Calculated properties

formula, space group, functional, remark, electron band mass [m₀]
Ga2Sb2TeS3Se2, P1, MGGAC, doubtful, 0.44